First-principles data

At the r2SCAN level, the (001) surface of MgCd4O5 (I4/m) (9.2 Å film) shows an electron affinity (EA) of 4.17 eV.

According to HISS+SOC, ordered In0.5Ga0.5P(11-20) (R-3m) (6.0 Å thick film) has an electron affinity (EA) of 4.58 eV.

At the HSE06 level, ordered GeS0.5Te0.5(1 1 0) (P21/m) (13.1 Å thick film) shows an electron affinity (EA) of 3.96 eV.

At the HSE12s level, an ultrathin sheet of ZrSn2S2Se4 (Cm) (1L nanosheet) (remark: doubtful) shows an electron affinity (EA) of 5.50 eV.